Computed values

[r2SCAN] Rb3CoO2 [Pnma]: magnetic moment = 0.0 μB/atom
[r2SCAN] SrEu2Ti2O7 [I4/mmm]: magnetic moment = 0.0 μB/atom
[r2SCAN] NaBaFeH6 [F-43m]: magnetic moment = 0.1 μB/atom
[r2SCAN] Cs2KCrH6 [Fm-3m]: magnetic moment = 0.0 μB/atom
[r2SCAN+rVV10] Hg4MnSe5 [I-4]: magnetic moment = 0.0 μB/atom
[r2SCAN] Y3OsO7 [C2221]: magnetic moment = 0.0 μB/atom
[r2SCAN] VMoGe4 [C2/m]: magnetic moment = 0.0 μB/atom
[r2SCAN+rVV10] CsMnBi [P4/nmm]: magnetic moment = 0.0 μB/atom
[r2SCAN] Y4RuGa [C2/c]: magnetic moment = 0.1 μB/atom
[r2SCAN] Rb2CeCuF8 [P-1]: magnetic moment = 0.1 μB/atom
[r2SCAN] Fe2NiRh9 [P4/mmm]: magnetic moment = 0.0 μB/atom
[r2SCAN+rVV10] Rb3ScU2Se6 [C2/m]: magnetic moment = 0.5 μB/atom
[r2SCAN] Sc5Zn4Ga [P4/mmm]: magnetic moment = 0.0 μB/atom
[r2SCAN] Ce3Si6N11 [P4bm]: magnetic moment = 0.1 μB/atom
[r2SCAN+U+rVV10] NiI3 [R-3]: magnetic moment = 0.0 μB/atom
[r2SCAN+U] MnAlF5 [Immm]: magnetic moment = 0.0 μB/atom
[r2SCAN] Ca2MnRh4Sb3 [P-4m2]: magnetic moment = 0.0 μB/atom
[r2SCAN] MnPt8Cu2 [C2/m]: magnetic moment = 0.0 μB/atom
[r2SCAN+U] CaPu(PO4)2 [C2/m]: magnetic moment = 0.3 μB/atom
[r2SCAN] La6Fe9Al5 [I4/mcm]: magnetic moment = 1.1 μB/atom
[r2SCAN] Ca2LaCu2GaO7 [Ima2]: magnetic moment = 0.0 μB/atom
[r2SCAN] Ti6Rh5Pt [Immm]: magnetic moment = 0.0 μB/atom
[r2SCAN] Hf4NiRu3 [Pmmm]: magnetic moment = 0.0 μB/atom
[r2SCAN] Ta2Ni3Ga [P63/mmc]: magnetic moment = 0.4 μB/atom
[r2SCAN] Ti4Co3Rh [R-3m]: magnetic moment = 0.4 μB/atom
[r2SCAN+rVV10] Tl2Sc2US6 [C2/m]: magnetic moment = 0.0 μB/atom
[r2SCAN] Ti2Zn [Cmcm]: magnetic moment = 0.0 μB/atom
[r2SCAN+U+rVV10] MgV2Br6 [C2/m]: magnetic moment = 0.0 μB/atom
[r2SCAN+U+rVV10] RbCu4Cl7 [Pmn21]: magnetic moment = 0.2 μB/atom
[r2SCAN+rVV10] IrBr2F2 [Cmmm]: magnetic moment = 0.0 μB/atom
[r2SCAN+U+rVV10] Rb2VI2Cl4 [I4/mmm]: magnetic moment = 0.1 μB/atom
[r2SCAN] Eu5Zr3S12 [P-62m]: magnetic moment = 1.6 μB/atom